DFT results

Nb5Se2S2 (C2/m) by r2SCAN, from the Fermi surface => average plasma frequency ωp 3.16 eV
Sr2PtGaGe2 (Fmmm) by r2SCAN+rVV10, from the Fermi surface => average plasma frequency ωp 3.65 eV
Zr3Os (P4/mmm) by r2SCAN, from the Fermi surface => average plasma frequency ωp 4.92 eV
ScVNi6 (P6_3/mmc) by r2SCAN, from the Fermi surface => average plasma frequency ωp 2.28 eV
Ta3AsSe3 (P63/m) by PBEsol, from the Fermi surface => average plasma frequency ωp 1.71 eV
SnTaS2 (P63/mmc) by r2SCAN, from the Fermi surface => average plasma frequency ωp 4.34 eV
LiCuTi2O3 (P4/mmm) by r2SCAN, from the Fermi surface => average plasma frequency ωp 4.31 eV
ReGa3 (P4_2/mnm) by r2SCAN, from the Fermi surface => average plasma frequency ωp 1.93 eV
Au4Zn3Bi2 (I4/mmm) by r2SCAN+rVV10, from the Fermi surface => average plasma frequency ωp 5.48 eV
LuIrC (P4/mmm) by r2SCAN+rVV10, from the Fermi surface => average plasma frequency ωp 6.70 eV
Ti2CO (R-3m) by r2SCAN+rVV10, from the Fermi surface => average plasma frequency ωp 5.70 eV
Pt5Al2B (I-42m) by r2SCAN, from the Fermi surface => average plasma frequency ωp 3.69 eV
Mn2BiSb (P-6m2) by r2SCAN, from the Fermi surface => average plasma frequency ωp 4.46 eV
Lu5Pt3 (P6_3/mcm) by r2SCAN, from the Fermi surface => average plasma frequency ωp 2.84 eV
Ba2YCu3O7 (Pmmm) by PBEsol, from the Fermi surface => average plasma frequency ωp 3.21 eV [observed: plasma energy 3.1 eV (300 K, optical reflectance and EELS)]
NiCuBe2 (Fm-3m) by r2SCAN, from the Fermi surface => average plasma frequency ωp 8.55 eV
Hf3InH2 (Ama2) by r2SCAN+rVV10, from the Fermi surface => average plasma frequency ωp 3.60 eV
Nb4NiB (P4/mcc) by r2SCAN+rVV10, from the Fermi surface => average plasma frequency ωp 2.54 eV
KCu4S3 (Cmcm) by PBE, from the Fermi surface => average plasma frequency ωp 1.98 eV
Hf2In3CCl2 (P-3m1) by r2SCAN+rVV10, from the Fermi surface => average plasma frequency ωp 4.92 eV
K2BaAu3Sb3 (P6_3/mcm) by r2SCAN+rVV10, from the Fermi surface => average plasma frequency ωp 3.62 eV
ScCoSi2 (Cmcm) by r2SCAN+rVV10, from the Fermi surface => average plasma frequency ωp 4.70 eV
SrNiSn4 (Cmcm) by r2SCAN, from the Fermi surface => average plasma frequency ωp 4.71 eV
B2 CaTl by r2SCAN+rVV10, from the Fermi surface => average plasma frequency ωp 6.85 eV